{"compound": "Ca1 Mn3 O13 P3", "space_group": "P21/m", "method": "r2SCAN+U", "average QTAIM charge of Ca [e]": 1.69, "average QTAIM charge of Mn [e]": 1.92, "average QTAIM charge of P [e]": 3.88, "average QTAIM charge of O [e]": -1.47}
{"compound": "Na4LiOsO6", "space_group": "C2/m", "method": "HSE06", "size of the largest magnetic moment inside any osmium atomic sphere [Bohr magnetons]": 0.42}